Simulation summary

We ran r²SCAN-D4/SMD//B3LYP-D4 on HF2⁻ attack on a Si(OH)F2-GeH3 cluster representing SiGe with Si–Ge bond rupture in aqueous medium (3 further explicit waters, etchant at 1 mol/L, associative path) (remark: this method missed its lab check; ωB97M-V's barriers for Ge and SiGe are far above those from measured etch rates) and found that its effective activation Gibbs energy at 25 °C (maximum rise above the lowest preceding minimum, reactants included) is 37.3 kJ mol⁻¹ and its per-bond log10 TST rate (rate in s⁻¹) for 1 M etchant at T = 25 °C is 6.3.